{"compound": "ErPrH2Cl4", "space_group": "#187", "system": "missing H atom (VH), site 1f at 2/3 1/3 0.5", "method": "r2SCAN+rVV10 with HSE06 band edges", "remark": "further charges may be stable", "number of unpaired electrons per defect of charge +1": 0.00, "number of unpaired electrons per defect of charge 0": 1, "number of unpaired electrons per defect of charge -1": 0.00}
{"compound": "RbZnH2Se2O6Cl", "space_group": "#13", "system": "missing H atom (VH)", "method": "r2SCAN with HSE06 band edges", "remark": "further charges may be stable", "number of unpaired electrons per defect of charge 0": 1, "number of unpaired electrons per defect of charge -1": 0.00}
{"compound": "Sr4Se3S", "space_group": "R-3m", "system": "interstitial Sr", "method": "r2SCAN+rVV10 with HSE06 band edges", "remark": "further charges may be stable", "number of unpaired electrons per defect of charge +2": 0.00, "number of unpaired electrons per defect of charge +1": 1}
{"compound": "rhombohedral dysprosium oxide fluoride", "system": "Cl-on-O substitution (ClO)", "method": "r2SCAN with HSE06 band edges", "number of unpaired electrons per defect of charge +1": 0.00, "number of unpaired electrons per defect of charge 0": 1, "number of unpaired electrons per defect of charge -1": 0.00}
{"compound": "α-zinc pyrovanadate", "system": "H in an interstitial position (H_{i})", "method": "r2SCAN with HSE06 band edges", "number of unpaired electrons per defect of charge +1": 0.00, "number of unpaired electrons per defect of charge 0": 1}
{"compound": "ScAgSe2", "space_group": "#164", "system": "As-on-Se substitution (AsSe)", "method": "r2SCAN with HSE06 band edges", "number of unpaired electrons per defect of charge 0": 1, "number of unpaired electrons per defect of charge -1": 0.00}
{"compound": "AlInCu2Se4", "space_group": "#121", "system": "missing Al atom (VAl)", "method": "r2SCAN with HSE06 band edges", "remark": "further charges may be stable", "number of unpaired electrons per defect of charge 0": 3, "number of unpaired electrons per defect of charge -2": 1, "number of unpaired electrons per defect of charge -3": 0.00}
{"compound": "molybdic anhydride (MoO3)", "space_group": "#33", "system": "Sb-on-Mo substitution (SbMo)", "method": "r2SCAN with HSE06 band edges", "number of unpaired electrons per defect of charge +2": 1, "number of unpaired electrons per defect of charge +1": 0.00, "number of unpaired electrons per defect of charge -1": 0.00}